Computed values

compound	space group	case	theory	remark	result
MgCu₂SiO₄	P3̄m1	-	MACE-MPA-0 (machine-learned potential)	-	minimum optical phonon frequency ω_min at the Γ point (imaginary modes negative) 77.86 cm-1
InGaPAs	P3m1	+1.2% biaxial strain in the (0001) plane	PET-OMAD-S (machine-learned potential)	-	minimum optical phonon frequency ω_min at the Γ point (imaginary modes negative) 50.34 cm-1
α-SnS	Pnma	-2.4% biaxial strain in the (100) plane	rVV10	-	minimum optical phonon frequency ω_min at the Γ point (imaginary modes negative) 33.00 cm-1
NiCuAl2	P4/mmm	-1.5% biaxial strain in the (110) plane	MACE-MPA-0 (machine-learned potential)	-	minimum optical phonon frequency ω_min at the Γ point (imaginary modes negative) 133.9 cm-1
SbTaO4	Cmmm	-	DFT (PBEsol)	-	minimum optical phonon frequency ω_min at the Γ point (imaginary modes negative) -190.4 cm-1
CoFePt₂Ni₄	Pmmm	-	PET-OMat-S (machine-learned potential)	-	minimum optical phonon frequency ω_min at the Γ point (imaginary modes negative) 96.44 cm-1
TaMoS₂Se₂	P6̄m2	-2.4% biaxial strain in the (0001) plane	PBE+D3(BJ)	-	minimum optical phonon frequency ω_min at the Γ point (imaginary modes negative) 27.27 cm-1
ZB InP	-	-0.5% biaxial strain in the (001) plane	PET-OMAD-S+D3(BJ) (machine-learned potential)	-	minimum optical phonon frequency ω_min at the Γ point (imaginary modes negative) 308.7 cm-1
SrGa₂	P6/mmm	+1.6% uniaxial strain along [1-100]	r2SCAN meta-GGA	-	minimum optical phonon frequency ω_min at the Γ point (imaginary modes negative) 81.90 cm-1
Cs₃Rb₂Br₂I₃	I4/mmm	-	DFT (PBEsol)	-	minimum optical phonon frequency ω_min at the Γ point (imaginary modes negative) 11.99 cm-1
NbTiO₄	Pmn2₁	-	PET-MAD-S 1.6 (machine-learned potential)	-	minimum optical phonon frequency ω_min at the Γ point (imaginary modes negative) 104.4 cm-1
A15 V₃Si	-	-0.5% biaxial strain in the (111) plane	PET-MAD-S 1.6 (machine-learned potential)	-	minimum optical phonon frequency ω_min at the Γ point (imaginary modes negative) 173.9 cm-1
Al₂PSb	R3m	-	DFT (PBEsol)	-	minimum optical phonon frequency ω_min at the Γ point (imaginary modes negative) 69.83 cm-1
AuCu3-type YSn3	Pm-3m	-2.4% uniaxial strain along [111]	CHGNet 0.3.0 (machine-learned potential)	-	minimum optical phonon frequency ω_min at the Γ point (imaginary modes negative) -30.42 cm-1
IrO2	-	sheet, +0.5% biaxial strain in its plane	DFT (PBEsol)	-	minimum optical phonon frequency ω_min at the Γ point (imaginary modes negative) 394.7 cm-1
NbWSi	P6̄2m	-	PET-OMat-S (machine-learned potential)	-	minimum optical phonon frequency ω_min at the Γ point (imaginary modes negative) 70.68 cm-1
In₂AlP₂As	P3m1	at 1 GPa	DFT (PBE)	-	minimum optical phonon frequency ω_min at the Γ point (imaginary modes negative) 50.12 cm-1
Cs₂IBr	Fm3̄m	+1.6% biaxial strain in the (001) plane	DFT (PBE)	-	minimum optical phonon frequency ω_min at the Γ point (imaginary modes negative) 39.93 cm-1
GeSi₃O₈	Cmmm	+1.5% biaxial strain in the (010) plane	rigid-ion Morse (force field)	-	minimum optical phonon frequency ω_min at the Γ point (imaginary modes negative) 168.8 cm-1
Na3SbAs2I2	Fmm2	-	PET-OMAD-S (machine-learned potential)	doubtful: it relaxed to a cell whose proportions differ from the given one's by over 8%	minimum optical phonon frequency ω_min at the Γ point (imaginary modes negative) -62.67 cm-1
CdHg3Te4	P-4m2	-	Stillinger-Weber (force field)	-	minimum optical phonon frequency ω_min at the Γ point (imaginary modes negative) 37.24 cm-1
LiAgF₂	R3̄m	-3% uniaxial strain along [1-100], other dimensions held	DFT (PBE)	-	minimum optical phonon frequency ω_min at the Γ point (imaginary modes negative) 85.42 cm-1; mean high-frequency relative permittivity 3.929; long-wavelength index of refraction (isotropic average) 1.982
YSc2InN4	I4/mmm	-3% uniaxial strain along [110]	DFT (PBE)	-	minimum optical phonon frequency ω_min at the Γ point (imaginary modes negative) -70.44 cm-1
KHgCl₃	Pm3̄m	-	SevenNet-l3i5 (machine-learned potential)	-	minimum optical phonon frequency ω_min at the Γ point (imaginary modes negative) -41.19 cm-1
Ni₂RhAl₃	P4/mmm	-	PET-OMat-S (machine-learned potential)	-	minimum optical phonon frequency ω_min at the Γ point (imaginary modes negative) 122.8 cm-1
CsNaHI	P4mm	-	WC	-	minimum optical phonon frequency ω_min at the Γ point (imaginary modes negative) 32.51 cm-1
RbBiO₂	R3̄m	-	SevenNet-l3i5 (machine-learned potential)	-	minimum optical phonon frequency ω_min at the Γ point (imaginary modes negative) -94.98 cm-1
TiMoSi₂	Pmmm	-	PET-MAD-S 1.6 (machine-learned potential)	-	minimum optical phonon frequency ω_min at the Γ point (imaginary modes negative) -107.2 cm-1
SiGe	Ama2	+1.6% uniaxial strain along [100], other dimensions held	DFT (PBEsol)	-	minimum optical phonon frequency ω_min at the Γ point (imaginary modes negative) 66.59 cm-1
RbPb2PBr2	P-6m2	-	RPBE	-	minimum optical phonon frequency ω_min at the Γ point (imaginary modes negative) 29.09 cm-1
CdZnSe₂	P4̄m2	-	DFT (PBEsol)	-	minimum optical phonon frequency ω_min at the Γ point (imaginary modes negative) 51.78 cm-1
CuPt-ordered GaInAs₂	R3m	-	r2SCAN meta-GGA	-	minimum optical phonon frequency ω_min at the Γ point (imaginary modes negative) 52.44 cm-1